Simulation summary

| Crystal | Symmetry | Functional | Remark | Total magnetic moment per atom [μB per atom] |
|---|---|---|---|---|
| Rh2SnY2 | P4/mbm | PBE | - | 0.00 |
| lithium orthothiostannate | I-42m | r2SCAN | - | 0.00 |
| Ba3Cl2O4Te | Amm2 | r2SCAN | - | 0.00 |
| CrCs2F6Na | Fm-3m | r2SCAN+U | the magnetic order is undecided | 0.30 |
| As5NdSn4 | R-3m | r2SCAN | 4f moments left out | 0.00 |
| Ag2BaHg2S4 | Pccm | r2SCAN+rVV10 | - | 0.00 |
| CsF6Pb2Tl | R3 | r2SCAN+rVV10 | - | 0.00 |
| BaLu2S4 | Cmcm | r2SCAN | - | 0.00 |
| Zr7Ti | P-6m2 | r2SCAN | - | 0.00 |
| LiNbO3-type FeO3Sc | - | r2SCAN+U+rVV10 | - | 0.00 |
| F6NbTl | R-3m | r2SCAN | - | 0.00 |
| MgNi3GeSe2 | R-3m | r2SCAN | the magnetic order is undecided | 0.09 |
| wurtz-kesterite Ag2FeS4Si | - | r2SCAN+rVV10 | - | 0.00 |
| As7Fe2Ge5K6 | Cm | r2SCAN | - | 0.00 |
| rubidium tetrafluoroaurate | Pm-3m | r2SCAN | - | 0.00 |
| CeMn3Rh3As4 | P-6m2 | r2SCAN | - | 0.00 |
| Au2IrZn3 | Amm2 | r2SCAN | - | 0.00 |
| AsInPd2 | P4/mmm | r2SCAN | - | 0.00 |
| thiospinel MgS4Ti2 | - | PBE | - | 0.26 |
| Cu3KO2 | C2/c | r2SCAN | - | 0.00 |
| Na5Co2F12 | P-1 | r2SCAN+U | the magnetic order is undecided | 0.16 |
| AuInP2 | C222_1 | r2SCAN+rVV10 | - | 0.00 |
| B2ILi3 | P6_3/mmc | r2SCAN | - | 0.04 |
| BeNaP | P2_13 | r2SCAN+rVV10 | - | 0.00 |